r2SCAN+rVV10 gives hexafluorobutadiene adsorbed on bare α-Al2O3(0001) (molecular adsorbate, areal density 0.73 nm⁻²) a shortest C(adsorbate)-Al(surface) bond length of 2.06 Å, a shortest F(adsorbate)-Al(surface) bond length of 1.92 Å, a shortest C(adsorbate)-O(surface) bond length of 1.41 Å, a largest change in carbon-carbon bond length on adsorption of 0.174 Å and a largest C-F bond length change upon adsorption of 0.091 Å.